## F-covered monoclinic HfO2(-111), 18.3 F atoms/nm², reaction Hf(THF)2* + 4 F* → Hf vacancy + HfF4(THF)2(g) at a top Hf atom (originally bonded to 6 F; already out on the surface, 6.3 Å from its lattice site), reconstructed surface, 1.31 nm² cell
RPBE//r²SCAN+rVV10 results
remark: not checked against measurements; the surface has many rebuilt forms, and lower ones may exist; the surface is metastable, as it has a lower form
desorption energy of the etch product: 0.53 eV